First-principles data

formula	symmetry	system	theory	remark	result
Ru(0001) with 4.0 Cl per nm² on its terrace	-	etch step *RuO2 + *Cl → RuO2Cl(g) (the Ru is an adatom, and takes Cl from the terrace), 1.01 nm² cell	r²SCAN+rVV10	the open-shell product is less sure	zero-point correction to the reaction energy (to the separated products) -0.03 eV
aqueous Si–O hydrolysis (cluster: Si(OH)F2-OSiH3, model for: SiO2, reagent: H2O, assisting species: H3PO4)	-	3 additional explicit water molecules, 1 M etchant, associative mechanism	LC-ωPBE-D3(BJ)/SMD//B3LYP-D4	this method missed its lab check; in ωB97M-V/SMD it lies below a neighboring minimum, so is no barrier from that side	Gibbs energy of the third transition state relative to the separated reactants (H transfer, 25 °C) 31.5 kJ/mol
an adatom of Au on free-standing monolayer 2H-MoSe2	-	-	HSE06 hybrid DFT	such sites, shapes and spins missed their lab check	net spin moment (charge +1) 0.0 μB; distance from the Au atom to its nearest neighbour, Se (charge +1) 2.71 Å; height of the Au atom above the sheet's outer atomic plane (charge +1) 1.95 Å; Bader charge of the Au atom (charge +1) 0.26 e; net spin moment (charge 0) 1 μB; distance from the Au atom to its nearest neighbour, Se (charge 0) 2.88 Å
O-site F dopant in amorphous InGaZnO (In/Ga/Zn = 2/3/1)	-	charge -1, as a fluoride ion, with two electrons trapped near it, with F bonded to Ga at 2.02 Å, In at 2.05 Å	r2SCAN meta-GGA	a learned potential made the glass; the ion has left its site, so it's more like an interstitial near a neutral vacancy	highest harmonic wavenumber of the defect's atoms, with the host held 485 cm-1; Bader charge of that F -0.79 e
the reaction 3 Ir(CH2CHCH2)(CO)3(g) + 15 SiH2I2(g) → Ir3Si5(s) + 10 SiHI3(g) + 3 CH3CHCH2(g) + 9 CO(g) + 17/2 H2(g)	-	-	CCSD(T) with measured sublimation enthalpies and rev-vdW-DF2's formation energy of the solid	-	reaction enthalpy at 298 K -3.99 eV
α-cristobalite SiO2(101) with 4.9 F per nm²	-	ligand transfer F* + Hhfac → hfac* + HF, which hands hfac to a top Si atom (originally bonded to 3 O and 1 F), 1.63 nm² cell	transition-state theory on HSE06-D3(BJ)//r²SCAN+rVV10	r2SCAN+rVV10 missed its lab check on barriers; the products lie above the transition state	log10 of the rate of crossing the barrier in s⁻¹ (from the gas at 1 Torr, per free site, 150 °C) -12.3; log10 of the rate of crossing the barrier in s⁻¹ (from the gas at 1 Torr, per free site, 250 °C) -10.1; log10 of the rate of crossing the barrier in s⁻¹ (from the gas at 1 Torr, per free site, 350 °C) -8.7; log10 of the rate constant of crossing the barrier in s⁻¹ (from the adsorbed state, 150 °C) -4.0; log10 of the rate constant of crossing the barrier in s⁻¹ (from the adsorbed state, 250 °C) -1.0; log10 of the rate constant of crossing the barrier in s⁻¹ (from the adsorbed state, 350 °C) 1.0
clean monoclinic WO3(001)	-	ordered monolayer of the carboxylic acid C5H10O2 (R-COOH → RCOO* + H*, R = butyl, H* on a surface anion)	r²SCAN+rVV10 on rev-vdW-DF2 geometries	this kind of calculation missed its lab check; at one density or more, protons moved, so the layer isn't quite the equation's product	packing density with the lowest energy per molecule (out of 1.84 and 3.69) 1.84 molecules/nm²
amorphous In-Ga-Zn oxide (In:Ga:Zn = 1:1:4)	-	O atom (bonded to 4 Zn; 3.35 Å from the defect) at an O vacancy holding two H (charge 0; as two H on metals; the missing O was bonded to 1 Ga and 2 Zn; nearest metals Zn at 1.8 Å, Zn at 1.9 Å, Ga at 2.4 Å, Zn at 3.3 Å and Ga at 3.3 Å)	r2SCAN meta-GGA	not checked against measurements; a learned potential made the glass; with the core hole its sign may differ	initial-state O 1s binding-energy shift (relative to its element's mean in the defect-free film) -0.14 eV; initial-state O 1s binding-energy shift (relative to the same atom without the defect) 0.21 eV
the reaction TiBr4(g) + 1/2 Si2Cl6(g) + 7/2 H2(g) → TiSi(s) + 4 HBr(g) + 3 HCl(g)	-	-	ωB97M(2) with measured sublimation enthalpies and rev-vdW-DF2's formation energy of the solid	the same calculation in ωB97M-V missed its lab check	reaction enthalpy at 298 K 4.93 eV
H/4H-SiC(0001) (one H on every first-layer Si)	-	bis(ethylcyclopentadienyl)ruthenium adsorbed, 0.98 nm² periodic slab, gas held at 10 Pa	transition-state theory on rev-vdW-DF2//r²SCAN+rVV10	not checked against measurements; crowded by its periodic images; on the hexagonally stacked one of this polytype's two terraces	log10 of the equilibrium fractional coverage by the intact molecule, ignoring reactions (250 °C) -7.6
bare W(110)	-	ordered monolayer of the sulfonic acid C6H6O3S (R-SO3H → RSO3* + ½ H2, R = phenyl), 4.72 molecules per nm², 2 per cell	BEEF-vdW on rev-vdW-DF2 geometries	not checked against measurements	reaction energy per molecule (from the uncoated surface and the gas, negative if favourable) -2.29 eV; work function of the uncoated surface 5.05 eV
HfSiO4	I41/amd	B on Si's site, charge 0, spin 1/2, about Cs symmetry, nucleus: O with 1 B at 1.63 Å and 2 Hf at 2.30 to 2.37 Å, with the most spin	r²SCAN on HSE06 geometries	in a test radical the isotropic part was over 25% off the all-electron value	isotropic ¹⁷O hyperfine coupling a -93.5 MHz; axial ¹⁷O hyperfine coupling b (A∥ = a + 2b) -113 MHz
amorphous multicomponent oxide with In, Ga and Zn cations in a mole ratio of 2:1:1	-	O atom (neighbours Ga at 1.85 Å (which has 4 O), Zn at 1.99 Å (4 O), In at 2.07 Å (4 O); 2.1 Å from the defect) at an O vacancy (charge +2; the missing O was bonded to 2 In and 1 Zn; nearest metals In at 2.5 Å, In at 2.5 Å, Zn at 2.6 Å, Ga at 2.7 Å and Ga at 3.4 Å)	r2SCAN meta-GGA	such values missed their lab check; a learned potential made the glass	quadrupole coupling C_Q of ¹⁷O 4.95 MHz; field-gradient asymmetry η 0.27
Mo_6 cluster on the clean m-HfO2(-111) surface	-	lowest-energy 2D structure, lying flat	r²SCAN+rVV10	-	shortest Mo-Mo distance within the cluster 2.12 Å; shortest distance to a surface O atom 2.06 Å; net Bader charge on the cluster 0.82 e; net Hirshfeld spin moment on the cluster 0.2 μB; adhesion energy against the free cluster frozen in this shape (positive if bound) 7.94 eV
gaseous ReO2(OH)	-	name: hydroxodioxorhenium	ωB97X-D3(BJ)	-	shortest Re-O distance (center to ligand) 1.680 Å; longest Re-O distance (center to ligand) 1.845 Å; smallest O-Re-O angle 115 degrees; largest O-Re-O angle 125 degrees
gas-phase reaction GaCl2(OtBu) → GaCl(OtBu) + Cl	-	-	a collision-limit estimate on CCSD(T)//PBE0-D3(BJ)	not checked against measurements	log10 of an upper bound on the high-pressure rate constant in s⁻¹ (200 °C) -28.2; log10 of an upper bound on the high-pressure rate constant in s⁻¹ (300 °C) -20.3; log10 of an upper bound on the high-pressure rate constant in s⁻¹ (400 °C) -14.7